Calculated properties

Compound, Symmetry, Case, Theory, Remark, Result
ilmenite-type zinc tin trioxide, -, Sb atom occupying a Sn lattice site, r2SCAN with HSE06 band edges, -, (1+/0) defect level above the top of the valence band 3.34 eV; (1+/0) defect level below the bottom of the conduction band 0.02 eV
baddeleyite-type hafnium dioxide, -, S atom occupying an O lattice site paired with a Zr atom occupying a Hf lattice site, HSE06, -, metastable (5+/4+) defect level above the top of the valence band 0.36 eV; metastable (5+/4+) defect level below the bottom of the conduction band 5.33 eV; metastable (4+/3+) defect level above the top of the valence band 1.98 eV; metastable (4+/3+) defect level below the bottom of the conduction band 3.71 eV; metastable (3+/2+) defect level above the top of the valence band 0.87 eV; metastable (3+/2+) defect level below the bottom of the conduction band 4.82 eV
Cu2SrO2, "I41/amd, No. 141", "Co atom occupying a Cu lattice site, Δμ at the growth limit of lowest defect ΔHf", r2SCAN with HSE06 band edges, -, "E_f(q = +1, EF = E_VBM) 0.41 eV; E_f(q = -1, EF = E_VBM) 4.64 eV; E_f(q = -2, EF = E_VBM) 8.37 eV; E_f(q = -3, EF = E_VBM) 11.75 eV"
ruarsite (RuAsS), "P21/c, No. 14", "(001) surface, top layer As, then S", r2SCAN, -, specific surface energy 1.26 J/m²
AlVO4 (aluminum orthovanadate), "C2/m, No. 12", Al interstitial, r2SCAN with HSE06 band edges, -, (3+/2+) defect level above the top of the valence band 2.16 eV; (3+/2+) defect level below the bottom of the conduction band 1.71 eV; (1+/0) defect level above the top of the valence band 2.70 eV; (1+/0) defect level below the bottom of the conduction band 1.17 eV
Sn2Au3Sb2 (40-1) surface, "C2/m, No. 12", "top layer Sn, then Au", r2SCAN+rVV10, -, specific surface energy 0.67 J/m²
MgGeP2O8 (11-2) surface, "C2/m, No. 12", "top layer 2 O, then PO2, from the bulk band edges", HSE06, -, electron affinity (EA) 3.59 eV
BaAg2SnSe4, I222, "(001) surface, ending in AgSe2 over BaSn, from the bulk band edges", r2SCAN+rVV10, -, electron affinity (EA) 4.20 eV
zinc-blende boron nitride, -, S atom occupying a N lattice site paired with a N vacancy, r2SCAN, S_N–v_N can rearrange into a lower defect; v_N can rearrange into a lower defect, "Eb (S_N• + V_N• -> (S_N-V_N)••, positive = bound) -0.19 eV; Eb (S_N• + V_N× -> (S_N-V_N)•, positive = bound) 1.14 eV"
ordered Si0.5Ge0.5, -, "migration of the Zr interstitial, ordered zinc-blende, neutral, unpaired electrons: 2", HSE06, -, barrier to long-range migration in 3D 2.16 eV
MoSr3O6 (11-20) surface, "R-3, No. 148", "top layer SrO (out of SrO2), then SrO2, 2 O, 2 Mo, 2 O, SrO2, SrO2 and 2 Sr, from the bulk band edges", r2SCAN, -, electron affinity (EA) 2.12 eV
cubic yttrium(III) oxide, -, Ge atom occupying an Y lattice site paired with a Ge atom occupying an Y lattice site, HSE06, -, (2+/0) defect level above the top of the valence band 3.32 eV; (2+/0) defect level below the bottom of the conduction band 2.34 eV; (0/2-) defect level above the top of the valence band 4.12 eV; (0/2-) defect level below the bottom of the conduction band 1.54 eV
MnAl12, Im-3, dilute Si solute, r2SCAN, it replaces Al, ΔH_soln (at solute saturation) 0.59 eV; relaxation volume ΔV_rel -2.7 Å³ per solute atom
Al2GaCu3Se6 (111) surface, "C2, No. 5", "top layer 3 Se, then Ga2Al, 3 Se and 3 Al, from the bulk band edges", HSE06, -, E_vac − E_VBM 5.86 eV
NiTmB4 (100) surface, "Pbam, No. 55", "top layer B (out of TmNiB2), then B, TmNiB (out of TmNiB2) and B", r2SCAN, -, WF 4.64 eV
In0.745Sb0.255P, "F-43m, No. 216", random solid solution, r2SCAN+rVV10, "The cell didn't keep the structure that is given, since its atoms moved up to 1.5 Å from their sites, so its values are those of a distorted form", ⟨In–P⟩ bond length 2.57 Å; ⟨Sb–P⟩ bond length 2.70 Å